Computed values

Calculations on CHNH* → CNH* + H* on Ru(0001) with harmonic transition-state theory on r2SCAN+rVV10//rev-vdW-DF2 (remark: the same calculation in rev-vdW-DF2 missed its lab check on barriers) yield a log10 of the forward rate coefficient in s⁻¹ at 200 °C of 7.4, a log10 of the forward rate coefficient in s⁻¹ at 300 °C of 8.5, a log10 of the forward rate coefficient in s⁻¹ at 400 °C of 9.3 and a lg(k_rev/s⁻¹) at 300 °C, site-normalised, unit coverages of 6.5. Calculations on dissociation of adsorbed SiClF into SiCl* and F* on Si-terminated NiSi₂(111) with r2SCAN+rVV10//rev-vdW-DF2 (remark: the same calculation in rev-vdW-DF2 missed its lab check) yield an ETS − EIS, with the adsorbed reactant as initial state of 0.60 eV.